rocksalt barium sulfide (Fm-3m, cubic), ε_biax = +0.5% in the (001) plane by HSE06 => theoretical band gap 3.09 eV [measured: unstrained BaS (rock salt, Fm-3m): band gap = 3.78 eV (indirect)]
cubic Mg4Ag4BiSb3 (magnesium silver bismuth antimonide) (P-43m, cubic) by GGA-PBEsol => theoretical band gap 0.00 eV
antifluorite lithium selenide, ε_biax = +1% in the (111) plane by PBE0 => theoretical band gap 4.85 eV
RuRh (P-3m1) by WC+SOC => theoretical band gap 0.00 eV